Calculated properties

At the strained cells' stresses (r²SCAN) level, HfCuTlS3 in Pnma shows a P-wave modulus M as provided to AMSET of 75 GPa.
At the strained cells' stresses (r²SCAN) level, AuSrBaSb in P4/nmm (temperature: 300, bands: hse06, carriers: holes, doping: 19) shows a P-wave modulus M as provided to AMSET of 66 GPa.
At the strained cells' stresses (r²SCAN) level, GaInO3 II (temperature: 300, bands: hse06, carriers: electrons, doping: 19) shows a P-wave modulus M as provided to AMSET of 309 GPa.
According to strained cells' stresses (r²SCAN+rVV10), BiAsTe3 in R3m (temperature: 600, bands: hse06, carriers: holes, doping: 19) has a P-wave modulus M as provided to AMSET of 58 GPa.
At the strained cells' stresses (r²SCAN+rVV10) level, Sn2PbTe3 in Cmc21 (temperature: 600, bands: hse06, carriers: holes, doping: 19) shows a P-wave modulus M as provided to AMSET of 44 GPa.
At the r2SCAN meta-GGA level, VZn2N3 in Cmc21 (temperature: 300, carriers: electrons, doping: 19) shows a P-wave modulus M as provided to AMSET of 270 GPa.
According to strained cells' stresses (r²SCAN+rVV10), AlPTe4 in P-42c (temperature: 900, bands: hse06, carriers: electrons, doping: 19) has a P-wave modulus M as provided to AMSET of 29 GPa.
According to strained cells' stresses (r²SCAN+rVV10), KGeSb in P63mc (temperature: 300, bands: hse06, carriers: electrons, doping: 19) has a P-wave modulus M as provided to AMSET of 57 GPa.
According to strained cells' stresses (r²SCAN), Ca3La7Ce3N13 in R3 (temperature: 600, bands: hse06, carriers: electrons, doping: 19) has a P-wave modulus M as provided to AMSET of 193 GPa.
According to strained cells' stresses (r²SCAN+rVV10), GeAsP in Pbam (temperature: 900, bands: hse06, carriers: holes, doping: 19) has a P-wave modulus M as provided to AMSET of 60 GPa.
According to strained cells' stresses (r²SCAN+rVV10), Ga6LiSi in Imma has a P-wave modulus M as provided to AMSET of 108 GPa.
According to strained cells' stresses (r²SCAN+rVV10), CdBa2AsP in Cmc21 has a P-wave modulus M as provided to AMSET of 75 GPa.
At the strained cells' stresses (r²SCAN+rVV10) level, Ag3TaTe4 in P-43m (temperature: 900, bands: hse06, carriers: electrons, doping: 19) shows a P-wave modulus M as provided to AMSET of 36 GPa.
According to strained cells' stresses (r²SCAN+rVV10), Sb2OSe2 in C2/m has a P-wave modulus M as provided to AMSET of 55 GPa.
At the strained cells' stresses (r²SCAN) level, ordered Cd0.5Zn0.5Sb0.5As0.5 in P212121 (temperature: 600, bands: hse06, carriers: holes, doping: 19) shows a P-wave modulus M as provided to AMSET of 97 GPa.
At the strained cells' stresses (r²SCAN) level, BiYO4 in P2/c shows a P-wave modulus M as provided to AMSET of 187 GPa.